sodium hydrogen selenate (#82) | PBEsol | hole effective mass (harmonic mean over directions): 2.701 m0
Ge4SSe2Te (#160) | r2SCAN | hole effective mass (harmonic mean over directions): 0.433 m0
BaTiWO6 (#149) | MS1 | hole effective mass (harmonic mean over directions): 1.112 m0
Li2NbSbO6 (#148) | r2SCAN | hole effective mass (harmonic mean over directions): 2.024 m0
LiLa2CuO2Se2 (#115) | r2SCAN | hole effective mass (harmonic mean over directions): 0.724 m0
SrSn5Te6 (C2/m) | mTASK | hole effective mass (harmonic mean over directions): 0.075 m0
Cu2MgSiTe4 (#121) | PBEsol+SOC | hole effective mass (harmonic mean over directions): 0.138 m0
LiAgGa2Se3Te (#1) | N12 | hole effective mass (harmonic mean over directions): 0.353 m0
Pb3Hf2O7 (#139) | PBEsol | hole effective mass (harmonic mean over directions): 0.524 m0
Na2YSbTe4 (#10) | r2SCAN+D3(BJ)-ATM | hole effective mass (harmonic mean over directions): 0.326 m0
Rb2AuCl (#166) | BLYP | hole effective mass (harmonic mean over directions): 3.148 m0
K2ZnO2 (I4/mmm) | EV93 (remark: doubtful) | hole effective mass (harmonic mean over directions): 2.985 m0
CaMg2Al6C6 (#162) | WC | hole effective mass (harmonic mean over directions): 0.653 m0
Zn4Pb2Se4TeS (#8) | rMS-RPBEl | hole effective mass (harmonic mean over directions): 0.861 m0
La3AsO6 (#148) | r2SCAN+D3(BJ)-ATM | hole effective mass (harmonic mean over directions): 2.632 m0 | ω_max(Γ) of the simulation cell: 492.6 1/cm
K2ThSnSe3S (Pm) | r2SCAN | hole effective mass (harmonic mean over directions): 0.592 m0 | ω_max(Γ) of the simulation cell: 232.6 1/cm | excess enthalpy over a mechanical mixture of P2/m K2ThSnSe4 and P2/m K2ThSnS4: -3.633 meV per atom
RbKO (#216) | MVS (remark: doubtful) | hole effective mass (harmonic mean over directions): 3.888 m0
BaSrSc4S4Se4 (#21) | MS2 | hole effective mass (harmonic mean over directions): 1.649 m0
Cd5SSe3Te (#160) | r2SCAN+rVV10 | hole effective mass (harmonic mean over directions): 0.275 m0
Hg3PI3 (#6) | PBEsol+D3(BJ) | hole effective mass (harmonic mean over directions): 0.199 m0
KCdP (#129) | TM (remark: doubtful) | hole effective mass (harmonic mean over directions): 0.545 m0
CsRbSrSe2O8 (#160) | PBEsol (remark: doubtful) | hole effective mass (harmonic mean over directions): 6.189 m0
ordered Ba0.5Sr0.5Cl2 (#123), 1/1 SL | r2SCAN (remark: doubtful: two programs disagree under PBEsol) | hole effective mass (harmonic mean over directions): 1.162 m0
Ba2Se2S (P-1) | PBEsol | hole effective mass (harmonic mean over directions): 1.028 m0 | G_Hill: 15.15 GPa | VRH Young's modulus: 40.28 GPa | ω_max(Γ) of the simulation cell: 249.1 1/cm | isotropic Poisson ratio (VRH): 0.330 | speed of sound (longitudinal, polycrystalline): 3.495 km/s